* α-SrCN2 (space group Pnma): r²SCAN+rVV10, without spin-orbit coupling, at 300 K conduction-band density of states effective mass 0.67 m0, density of states effective mass of holes m_dh 3.39 m0
* double perovskite Ba2DySbO6: r²SCAN conduction-band density of states effective mass 0.40 m0, density of states effective mass of holes m_dh 7.30 m0, minimum interband spacing to the next-higher band over near-edge electron states 0.57 eV, lightest principal electron mass 0.41 m0, m*_e along the heaviest axis 0.41 m0, energy separation between the CBM and the opposite-spin conduction band edge 0.00 eV
* Ga2GeO5 (space group Cmcm): a calculation of effective masses (r²SCAN on HSE06's structure, without spin-orbit coupling) conduction-band density of states effective mass 0.28 m0, density of states effective mass of holes m_dh 4.30 m0, direction-averaged hole mass 1.60 m0, minimum interband spacing to the next-higher band over near-edge electron states 2.17 eV, lightest principal electron mass 0.28 m0, m*_e along the heaviest axis 0.30 m0
* Ca2GaSbN4 (space group Pmn21): a calculation of effective masses (r²SCAN on HSE06's structure, without spin-orbit coupling) conduction-band density of states effective mass 0.23 m0, density of states effective mass of holes m_dh 6.63 m0, direction-averaged hole mass 2.98 m0, minimum interband spacing to the next-higher band over near-edge electron states 1.89 eV, lightest principal electron mass 0.15 m0, m*_e along the heaviest axis 0.32 m0
* gamma-In2Se3 (space group P6_1): r²SCAN+rVV10 conduction-band density of states effective mass 0.15 m0, density of states effective mass of holes m_dh 2.29 m0, minimum interband spacing to the next-higher band over near-edge electron states 0.52 eV, lightest principal electron mass 0.15 m0, m*_e along the heaviest axis 0.18 m0, energy separation between the CBM and the opposite-spin conduction band edge 0.00 eV; vs experimental value: In2Se3 (phase not stated): electron mass = 0.24 m_e
* wurtz-stannite Li2CdGeO4: r²SCAN+rVV10 conduction-band density of states effective mass 0.36 m0, density of states effective mass of holes m_dh 6.43 m0, minimum interband spacing to the next-higher band over near-edge electron states 2.73 eV, lightest principal electron mass 0.33 m0, m*_e along the heaviest axis 0.40 m0, energy separation between the CBM and the opposite-spin conduction band edge 0.00 eV
* Ag2ZnSiO4 (space group Pc): r²SCAN conduction-band density of states effective mass 0.35 m0, density of states effective mass of holes m_dh 12.73 m0, minimum interband spacing to the next-higher band over near-edge electron states 3.27 eV, lightest principal electron mass 0.31 m0, m*_e along the heaviest axis 0.42 m0, energy separation between the CBM and the opposite-spin conduction band edge 0.00 eV
* CuMg2InS4 (space group I-42m): r²SCAN conduction-band density of states effective mass 0.24 m0, density of states effective mass of holes m_dh 6.20 m0, minimum interband spacing to the next-higher band over near-edge electron states 1.17 eV, lightest principal electron mass 0.23 m0, m*_e along the heaviest axis 0.28 m0, energy separation between the CBM and the opposite-spin conduction band edge 0.00 eV
* Na2Cd(SO4)2 (space group C2/c): r²SCAN+rVV10 conduction-band density of states effective mass 0.56 m0, density of states effective mass of holes m_dh 5.37 m0, minimum interband spacing to the next-higher band over near-edge electron states 1.34 eV, lightest principal electron mass 0.47 m0, m*_e along the heaviest axis 0.64 m0, energy separation between the CBM and the opposite-spin conduction band edge 0.00 eV
* Ca2Ge3O8 (space group C2/m): r²SCAN conduction-band density of states effective mass 0.40 m0, density of states effective mass of holes m_dh 9.54 m0, minimum interband spacing to the next-higher band over near-edge electron states 2.88 eV, lightest principal electron mass 0.32 m0, m*_e along the heaviest axis 0.50 m0, energy separation between the CBM and the opposite-spin conduction band edge 0.00 eV
* Tl2PbBe2F8 (space group R-3m): r²SCAN+rVV10 conduction-band density of states effective mass 4.23 m0, density of states effective mass of holes m_dh 14.14 m0, minimum interband spacing to the next-higher band over near-edge electron states 0.69 eV, lightest principal electron mass 0.80 m0, m*_e along the heaviest axis 6.40 m0, energy separation between the CBM and the opposite-spin conduction band edge 0.00 eV
* melilite-type Ba2CdGe2O7: r²SCAN+rVV10 conduction-band density of states effective mass 0.40 m0, density of states effective mass of holes m_dh 3.87 m0, minimum interband spacing to the next-higher band over near-edge electron states 2.00 eV, lightest principal electron mass 0.38 m0, m*_e along the heaviest axis 0.45 m0, energy separation between the CBM and the opposite-spin conduction band edge 0.00 eV
* RaInAlSe4 (space group P4/nbm): r²SCAN+rVV10, without spin-orbit coupling, at 300 K conduction-band density of states effective mass 0.33 m0, density of states effective mass of holes m_dh 1.92 m0
* Ga2GeTe (space group I-42d): r²SCAN, without spin-orbit coupling, at 300 K conduction-band density of states effective mass 0.05 m0, density of states effective mass of holes m_dh 0.86 m0
* KCu2NbS4 (space group Ama2): r²SCAN conduction-band density of states effective mass 4.92 m0, density of states effective mass of holes m_dh 2.58 m0, minimum interband spacing to the next-higher band over near-edge electron states 0.00 eV, lightest principal electron mass 1.45 m0, m*_e along the heaviest axis 25.71 m0, energy separation between the CBM and the opposite-spin conduction band edge 0.00 eV
* Ba3In2O6 (space group I4/mmm): a calculation of effective masses (r²SCAN on HSE06's structure, without spin-orbit coupling) conduction-band density of states effective mass 0.41 m0, density of states effective mass of holes m_dh 2.27 m0, direction-averaged hole mass 1.01 m0, minimum interband spacing to the next-higher band over near-edge electron states 1.55 eV, lightest principal electron mass 0.31 m0, m*_e along the heaviest axis 0.87 m0